{"formula": "NpCo2Si2", "sg": "I4/mmm", "xc": "hybrid DFT (HSE06)", "remark": "not the ground state", "net spin moment [Bohr magnetons per atom]": 0.71}
{"formula": "Ga2O6Sr3", "sg": "I4/mmm", "xc": "MACE-MPA-0 (machine-learned potential)", "volume [Å³ per atom]": 14.1}
{"formula": "Eu4Sb2O", "sg": "I4/mmm", "xc": "WC", "net spin moment [Bohr magnetons per atom]": 4.00}
{"formula": "Cu5Pt7", "sg": "P3m1", "xc": "PET-OMat-S (machine-learned potential)", "volume [Å³ per atom]": 14.3}
{"formula": "MoSe8TiW2", "sg": "Pmm2", "xc": "r2SCAN+rVV10", "volume [Å³ per atom]": 21.0}
{"formula": "Ca2BiNbO6", "sg": "C2/m", "xc": "WC", "calculated minimum vertical band gap [eV]": 2.081}
{"formula": "AlBeIrTi", "sg": "F-43m", "xc": "B1WC", "bulk elastic modulus [GPa]": 200}
{"formula": "Al3Ga3Pd4", "sg": "Pm", "case": "Pm order with 50% unlike pairs", "xc": "DFT (PBEsol)", "mean density of states in a window of roughly ±0.4 eV centred on EF [states/eV per atom]": 0.259, "relative energy vs. P2/c ordering [meV atom⁻¹]": 1.765}
{"formula": "MgNi9Y2", "sg": "R3m", "case": "+0.75% biaxial strain in the (10-10) plane", "xc": "hybrid DFT (HSE06)", "calculated bandgap energy [eV]": 0.00}
{"formula": "ReS3Se3Sn2", "sg": "Cm", "xc": "HSEsol", "calculated bandgap energy [eV]": 0.00}
{"formula": "AuIrS4", "sg": "P2/m", "case": "+2.25% biaxial strain in the (001) plane, other dimensions held", "xc": "hybrid DFT (HSE06)", "calculated bandgap energy [eV]": 1.24}
{"formula": "HfO6V3", "sg": "R-3", "case": "-2.4% biaxial strain in the (0001) plane", "xc": "DFT (PBEsol)", "strain energy [meV atom⁻¹]": 11.99, "average in-plane normal stress (+ tensile, − compressive) [GPa]": -6.660}
{"formula": "Au2Ba2SeTe2", "sg": "C2/m", "case": "on the lattice of Ba2Ag2Te2Se", "xc": "sX-LDA", "calculated minimum vertical band gap [eV]": 1.159}
{"formula": "Cs2PbS4Zn2", "sg": "C2/m", "case": "+0.8% biaxial strain in the (001) plane", "xc": "revPBE0", "strong-absorption onset (α = 10 μm⁻¹) [eV]": 4.410, "R at 589 nm [%]": 15.22, "real part of the complex refractive index at 589 nm": 2.279, "extinction coefficient at 589 nm": 0.000, "real part of the complex refractive index at 193 nm": 2.265, "extinction coefficient at 193 nm": 1.540}
{"formula": "Al4Cu3IrTa4", "sg": "Amm2", "case": "at 10 GPa", "xc": "DFT (r2SCAN)", "volume [Å³ per atom]": 14.0}
{"formula": "K2P2Rb2Zn", "sg": "R-3m", "xc": "RS-DDH", "calculated minimum vertical band gap [eV]": 2.080}
{"formula": "Ag2O4Sc", "sg": "I41/a", "case": "+1% biaxial strain in the (001) plane", "xc": "DFT (PBEsol)", "strain energy [meV atom⁻¹]": 1.654, "average in-plane normal stress (+ tensile, − compressive) [GPa]": 2.603}
{"formula": "TiZr8", "sg": "P6/mmm", "xc": "DFT (PBEsol)", "elastic stiffness coefficient c33 [GPa]": 214.3, "elastic stiffness coefficient c44 [GPa]": 31.49, "Hill-averaged Poisson ratio": 0.303, "aggregate compressional wave velocity VP [km s⁻¹]": 4.983, "shear sound speed (polycrystalline) [km s⁻¹]": 2.649, "ΘD (elastic) [K]": 317.0}
{"formula": "AsFMgO4Pb", "sg": "C2/c", "xc": "hybrid DFT (HSE06)", "calculated bandgap energy [eV]": 4.75}
{"formula": "A15 AlNb3", "case": "at 1.5 GPa", "xc": "HISS", "volume [Å³ per atom]": 17.1}
{"formula": "Cl6InK4Tl", "sg": "C2/m", "case": "+1.5% biaxial strain in the (010) plane, other dimensions held", "xc": "CAM-B3LYP", "calculated bandgap energy [eV]": 7.07}
{"formula": "CoFe2NiPt2", "sg": "P4mm", "xc": "MGGAC", "net spin moment [Bohr magnetons per atom]": 1.62}
{"formula": "TiMoN2", "sg": "P63/mmc", "case": "+0.75% shear strain between [1-100] and [0001]", "xc": "LAK", "mean density of states in a window of roughly ±0.2 eV centred on EF [states/eV per atom]": 0.421}
{"formula": "Ge2Zr", "sg": "P6/mmm", "xc": "DFT (r2SCAN)", "ρ [g/cm³]": 6.891, "average nearest-neighbor distance [Å]": 2.682, "lattice parameter along the a axis [Å]": 4.324, "unit-cell edge length c [Å]": 3.520, "shortest distance between zirconium and a neighbouring atom [Å]": 3.054}
{"formula": "YLuAu4O8", "sg": "I-4", "xc": "optPBE-vdW", "mean density of states in a window of roughly ±0.4 eV centred on EF [states/eV per atom]": 0.546}
{"formula": "CoNi4Pd3", "sg": "Cmmm", "xc": "r2SCAN+rVV10", "mean density of states in a window of roughly ±0.2 eV centred on EF [states/eV per atom]": 1.007, "spin polarization near the Fermi level [%]": -72.57, "highest spin moment of any atom [Bohr magnetons]": 2.171}
{"formula": "GeSb2SeTe3", "sg": "Pm", "case": "-1% biaxial strain in the (001) plane", "xc": "hybrid DFT (HSE06)", "calculated bandgap energy [eV]": 0.38}
{"formula": "CrGa", "sg": "Fd-3m", "case": "on the lattice of CrAl", "xc": "DFT (PBEsol)", "net spin moment [Bohr magnetons per atom]": 0.00}
{"formula": "AlGaN4Y2", "sg": "C2/m", "case": "-0.5% uniaxial strain along [010]", "xc": "hybrid DFT (HSE06)", "longest N–neighbour distance in the first coordination sphere [Å]": 2.361, "mean lateral strain ε_lat [%]": 0.193}
{"formula": "BaF2", "sg": "P4/nmm", "case": "-1% uniaxial strain along [110]", "xc": "hybrid DFT (HSE06)", "calculated bandgap energy [eV]": 8.47, "expt.": "unstrained BaF2 (cubic fluorite, Fm-3m): band gap = 11.0 eV"}
{"formula": "GaMoNi2", "sg": "P4/mmm", "xc": "MACE-MPA-0 (machine-learned potential)", "volume [Å³ per atom]": 12.7}
{"formula": "C4Nb2TiW", "sg": "R3m", "xc": "DFT (PBEsol)", "ΔHf [eV atom⁻¹]": -0.55}